Compound	Symmetry	System	Method	Remark	Result
Mg₂La	P6₃/mmc	Al substituting for Mg (Al_Mg) (site 1 of 2), on 1 of 24 sublattice sites	PET-OMat-S (machine-learned potential)	-	substitution energy E_sub -0.52 eV
La₃Ag₂Zn	P4/mmm	-	PBEsol	-	lowest zone-center optical phonon frequency (negative if imaginary) 52.00 cm^-1
SnPtTa₄Te₁₂	P1̄	-	TM	doubtful: it includes the strain energy of another functional's geometry	E_f -0.35 eV/atom
Co₅Ge₃	P6₃/mcm	Zn substituting for Ge (Zn_Ge), on 1 of 12 sublattice sites	PET-OMat-S (machine-learned potential)	-	substitution energy E_sub 0.56 eV
MoNi₂Si₂	P4/mbm	Sb substituting for Si (Sb_Si), on 1 of 12 sublattice sites	r²SCAN	-	substitution energy E_sub 2.66 eV
Pb3O4	Pbam	Pt substituting for Pb (site 2 of 2), 1 in 12	WC	doubtful: it includes the strain energy of another functional's geometry	substitution energy E_sub 2.42 eV
Ce₂NiGa₁₀	I4/mmm	neutral interstitial C atom (Cᵢ), calculated in a cell of 26 atoms	PBEsol	-	mean density of states in a window of roughly ±0.4 eV centred on E_F 1.414 states/eV per atom; highest spin magnetic moment among all atomic sites 0.473 μ_B
MgGa₃	Pm3̄m	-	PBEsol	doubtful	mean density of states in a window of roughly ±0.4 eV centred on E_F 0.412 states/eV per atom
Lu₂Au₂Sn	P4₂/mnm	(1 0 1) facet, 10.5 Å thick film	r²SCAN	-	mean density of states in a window of roughly ±0.2 eV centred on E_F 0.472 states/eV per atom
La₂CuZnSi₂	P6̄m2	-	r²SCAN	-	unit-cell edge length a 4.194 Å; lattice parameter c 8.695 Å
caesium zirconate (Cs₂ZrO₃)	Cmcm	neutral Cs vacancy defect (Vac_Cs), calculated in a cell of 36 atoms	AM05	-	net spin magnetisation per cell 0.998 μ_B; highest spin magnetic moment among all atomic sites 0.067 μ_B
RbBeF₃	P2₁2₁2₁	(0 0 1) facet, 6.3 Å thick film	SCAN+rVV10	-	VBM depth below vacuum 7.67 eV
K₃InBr₄	I4/mmm	-	PBEsol	-	bulk elastic modulus 17 GPa
Al₃NP₂	P3m1	-	r²SCAN	-	unit-cell edge length a 3.634 Å; lattice parameter c 17.65 Å
Ba₂Al₄Si₃Ge	C222	As substituting for Si (As_Si) (5-fold site), on 1 of 9 sublattice sites	r²SCAN	-	mean density of states in a window of roughly ±0.4 eV centred on E_F 0.341 states/eV per atom
Hf3TiAs4	P3m1	-	PBEsol	-	elastic tensor component C33 217.7 GPa; elastic tensor component C44 127.2 GPa; polycrystalline Poisson's ratio ν (Hill average) 0.270; longitudinal wave speed c_L in a polycrystal 4.848 km/s; transverse wave speed c_T in a polycrystalline solid 2.722 km/s; Debye temperature from elastic constants 340.0 K